When a substitutional Se impurity at the O site (Se_O) in monoclinic gallia (on the O site with 3 Ga neighbours at a mean 1.91 Å, net spin 1 μB at charge +1 and 0 μB at charge 0) is calculated with HSE (remark: one charge is never the lowest (negative U); such energies were too low in their lab check), the vertical emission energy for radiative electron capture at charge state +1 is 1.64 eV and the Franck-Condon photoionization energy for electron release from charge 0 is 3.70 eV.

When the aqueous cleavage of the Si-H bond of SiH(NH2)2-H (a cluster model of hydrogen-rich nitride or polysilazane) by F⁻ (3 further explicit waters, etchant at 1 mol/L, an alternative to the lowest path found, associative path) is calculated with DLPNO-CCSD(T)/CBS//B3LYP-D4 plus ωB97M-V/SMD solvation (remark: this method missed its lab check), the Gibbs free energy barrier at 25 °C (largest rise from the reactants or any preceding minimum) is 104.8 kJ mol⁻¹.

We ran TASK on r²SCAN geometries on Cd-doped InAlP₂ (P-4m2, 1.4×10²¹ cm⁻³, 12.5% of In sites substituted) (ordered alloy, periodic array of neutral dopants, at the undoped r2SCAN lattice, no spin-orbit coupling) (remark: the same calculation in HSE06 missed its lab check) and found that its hole effective mass from the plasma frequency (undoped host in jellium, same p) is 0.684 mₑ and its unscreened plasma energy of the undoped host at the same hole concentration with a jellium background is 1.66 eV.

When the aqueous cleavage of the Si-F bond of Si(SiH3)3-F (a cluster model of silicon after a halogen's etch) by acid hydrolysis with H3O⁺ (4 further explicit waters, etchant at 1 mol/L, associative path) is calculated with LC-ωPBE-D3(BJ)/SMD//B3LYP-D4 (remark: this method missed its lab check; no saddle was found, so a constrained structure stands in for it; probably too high, as the hydronium must stay beside the bond), the activation free energy from the separated reactants to the first transition state (Si–O bond formation) at 25 °C is 70.3 kJ mol⁻¹.